{"compound": "H-covered GaP(001)-2×2", "system": "reaction Al(CH3)3(g) + H* → Al(CH3)2* + CH4(g) (exchange with a surface group; the molecule's C atom bonds to the surface group's H atom, and the rest of the molecule stays on the surface) at a surface P atom, a single H on every dimer, surface cell of 1.18 nm²", "method": "RPBE//r²SCAN+rVV10", "remark": "not checked against measurements", "pre-reaction adsorption energy, negative when bound [eV]": -0.08, "reaction energy ΔE, separated reactants → separated products [eV]": -0.55, "pre-desorption reaction energy, from separated reactants to adsorbed products [eV]": -0.38, "desorption energy of the gaseous product [eV]": -0.17}
{"compound": "Si0.5Ge0.5(100)-(2×1), with one H on each dimer atom", "system": "etch step (*Si)SiF3 + HF(g) → *SiH + SiF4(g) (HF breaking the last Si-Si back bond; once the site has reacted with 2 HF), at the Si that starts bonded to F at 1.58, F at 1.59, F at 1.59 and Si at 2.33 Å, whose 2.33 Å bond breaks, 1.22 nm² cell", "method": "HSE06-D3(BJ)//r²SCAN+rVV10", "remark": "not checked against measurements; one random arrangement of the alloy", "initial-state adsorption energy E_ad (negative for binding) [eV]": -0.23}
{"compound": "clean Si(111)-2×2 with adatoms", "system": "reaction Ge2H6(g) → GeH3* + GeH3* (dissociative adsorption; GeH3 goes to the Si rest atom and GeH3 to the Si adatom) at an adatom and the nearest rest atom (bare Si and bare Si), 1.54 nm² cell", "method": "r²SCAN+rVV10", "remark": "not checked against measurements", "pre-reaction adsorption energy, negative when bound [eV]": -0.38, "E(product) − E(separated reactants) [eV]": -2.18}
{"compound": "(101) face of low cristobalite (SiO2) bearing 4.9 F atoms per nm²", "system": "etch step (*O)3SiF + ClF3(g) → (*O)2SiF2 + *OClF2 (ClF3 breaking the Si-O back bond), 1.63 nm² supercell", "method": "rev-vdW-DF2//r²SCAN+rVV10", "remark": "not checked against measurements", "initial-state adsorption energy E_ad (negative for binding) [eV]": -0.29}